* tetragonal Tc2Ge (I4/mmm, No. 139): r2SCAN with the coupling to phonons r2SCAN Sommerfeld coefficient 5.48 mJ/(mol K²)